MgAl2S4 [I-4]; r2SCAN; shortest Al–S bond length: 2.26 Å; shortest Mg–S bond length: 2.46 Å